an interstitial Co impurity in hydrogenated silicon nitride dielectric (amorphous SiN:H, [H] = 20 at.%) (0 charge state, average over supercells) was studied in r2SCAN meta-GGA (remark: the glass is a bond-switching model), where its Bader charge on the cobalt (Co) atom before migration equals 0.20 e, its initial-state total magnetic moment for migration equals 1 Bohr magnetons, its minimum Co–neighbour separation at the beginning of the migration path equals 1.55 Å and its E_strain of the glass (initial state of migration) equals 2.98 eV.
A surface Co atom (bonded to 7 Si, and to Mo of the adsorbate; 0.2 Å below the adsorbate-free surface's top heavy atom) beside reacted MoF6 (split into F4Mo (on Co and Si) and 2 × F (on Si)) on pristine CoSi2(111) terminated by a complete Si–Co–Si triple layer (areal coverage of 0.91 per square nanometer) was studied in r2SCAN on r2SCAN+rVV10 geometries (remark: other products may be lower), where its Q_Bader of Co (ground state) equals -1.06 e and its Bader charge of Co with the core hole (hole charge included) equals -0.80 e.
Within r2SCAN on r2SCAN+rVV10 geometries, a Co atom (in C5H5Co; bonded to 5 C, and to 2 Si and 2 Ti of the surface) of reacted CoCp(CO)2 (split into C5H5Co (on Si and Ti), CO (on Ti) and CO (on Si and Ti)) on bare C54-TiSi2(001) (coverage 0.64 per nm²) (remark: the thin slab distorts; the surface is metastable, as it has a lower form; other products may be lower) is found to have a Q_Bader of Co (ground state) of -0.38 e, a Bader charge of Co with the core hole (hole charge included) of -0.31 e and a number of electrons gained by the adsorbate on core-hole formation from Bader analysis, which overestimates the charge transfer of 0.92.
A surface Co atom (bonded to H and 9 Co, and to Si of the adsorbate; 0.1 Å above the adsorbate-free surface's top heavy atom; one of 4 alike) beside reacted Si2H6 (split into H4Si2 (on Co) and 2 × H (on Co)) on pristine Co(0001) (areal coverage of 1.19 per square nanometer) was studied in r2SCAN on r2SCAN+rVV10 geometries (remark: other products may be lower), where its Q_Bader of Co (ground state) equals -0.01 e, its Bader charge of Co with the core hole (hole charge included) equals -0.09 e, its ground-state local spin moment of Co equals 1.60 Bohr magnetons, its Co local spin moment in the core-ionized state equals 0.40 Bohr magnetons and its max–min spread in initial-state Co 2p3/2 chemical shifts among like atoms equals 0.08 eV.
Within r2SCAN meta-GGA, interstitial Co (Co_i) diffusion in Ta (P4_2/mnm) is found to have a q_Bader(Co) at the transition state of -1.39 e, a Co magnetic moment at the saddle point of 0.0 Bohr magnetons, a relaxation volume at the saddle point of 14.9 Å3 and a shortest Co–Ta separation in the transition-state geometry of 2.22 Å.
single Co atom on unsupported graphene with a six-carbon pore, one hexagon in size, whose 6 pore-edge atoms are substituted by O (at its final position after adsorption) was studied in r2SCAN+rVV10, where its net Bader charge of Co equals 0.97 e, its Hirshfeld spin population of Co, N↑ − N↓ equals 2.44 Bohr magnetons, its total magnetic moment equals 3 Bohr magnetons, its shortest Co-O distance equals 1.84 Å and its shortest Co-C distance equals 1.91 Å.
Within r2SCAN meta-GGA, Co on C's site in W2C (P-31m) (the lowest of the inequivalent sites) is found to have a Co Bader charge of -0.69 e, a Co magnetic moment of 0.0 Bohr magnetons, a trace of the relaxation volume tensor of 8.5 Å3 and a minimum Co-W distance of 2.21 Å.
Within r2SCAN+rVV10, one Co atom on free-standing pristine monolayer 1H-WSe2, at 4% biaxial tension (where it lands) is found to have a net Bader charge of Co of 0.36 e, a Hirshfeld spin population of Co, N↑ − N↓ of 1.25 Bohr magnetons, a total magnetic moment of 1 Bohr magnetons, a shortest Co-Se distance of 2.25 Å and a shortest Co-W distance of 2.50 Å.
Vacancy-mediated migration of Co in NNb2 (P-31m) (on the Nb sublattice, in a pair with one Nb vacancy) was studied in r2SCAN meta-GGA, where its q_Bader(Co) at the transition state equals 0.12 e, its Co magnetic moment at the saddle point equals 1.64 Bohr magnetons, its relaxation volume at the saddle point equals -7.1 Å3, its shortest Co–N separation in the transition-state geometry equals 2.08 Å and its shortest Co–Nb separation in the transition-state geometry equals 2.55 Å.
cobalt interstitial in amorphous Si2N2O (net charge -1, mean of per-cell minimum-energy sites) was studied in r2SCAN meta-GGA (remark: a learned potential made the glass; the guest binds to a flaw of the glass in some cells), where its net Bader charge of Co equals 0.00 e and its total magnetic moment equals 1.3 Bohr magnetons.
Within r2SCAN meta-GGA, vacancy-mediated migration of Co in NV (P-6m2) (on the N sublattice, in a pair with one N vacancy) is found to have a Q_Bader(Co), lowest-energy state of -1.06 e, a μ(Co) in the lowest-energy state of 0.13 Bohr magnetons, a relaxation volume in the lowest-energy state of 8.9 Å3, a shortest Co-N distance in the lowest-energy state of 1.95 Å and a shortest Co-V distance in the lowest-energy state of 2.05 Å.
Vacancy-mediated migration of Co in N3Nb4 (I4/mmm) (on the Nb sublattice, in a pair with one Nb vacancy) was studied in r2SCAN meta-GGA, where its q_Bader(Co) at the transition state equals 0.51 e, its Co magnetic moment at the saddle point equals 1.94 Bohr magnetons, its relaxation volume at the saddle point equals -4.0 Å3, its shortest Co–N separation in the transition-state geometry equals 2.18 Å and its shortest Co–Nb separation in the transition-state geometry equals 2.75 Å.
Substitutional Co (Co_Ru) in Ru (P6_3/mmc) was studied in r2SCAN meta-GGA, where its Co Bader charge equals 0.20 e, its Co magnetic moment equals 1.57 Bohr magnetons, its trace of the relaxation volume tensor equals -2.3 Å3 and its minimum Co-Ru distance equals 2.62 Å.
cobalt interstitial in amorphous InGaZnO4 (+2 charge state, average over supercells) was studied in r2SCAN meta-GGA (remark: a learned potential made the glass; an electronic state is unsure), where its Bader atomic charge of Co at the TS of the hop equals 1.26 e, its total spin moment at the transition state (TS) of the hop equals 3 Bohr magnetons, its first-neighbor distance of Co at the saddle point for migration equals 1.87 Å and its transition-state strain energy of the glass matrix for migration equals 3.52 eV.
Cobalt on a cadmium site at an I2-type (0001) stacking fault in CdS (P6_3mc) (in the q = 0 charge state) was studied in r2SCAN meta-GGA, where its QTAIM charge of Co in the site adjacent to the fault plane equals 0.98 e, its d_NN(Co), site closest to fault plane equals 2.332 Å, its net atomic charge of Co from Bader analysis, far from the fault equals 0.99 e, its nearest-neighbor distance of Co far from the fault equals 2.334 Å and its relaxation volume Ω_rel in the bulk-like region distant from the fault equals -15.5 Å3.
Within r2SCAN+rVV10, one Co atom on free-standing monolayer h-BN with a single N vacancy (where it lands from above) is found to have a net Bader charge of Co of -0.38 e, a Hirshfeld spin population of Co, N↑ − N↓ of 0.00 Bohr magnetons, a total magnetic moment of 0 Bohr magnetons and a shortest Co-B distance of 1.84 Å.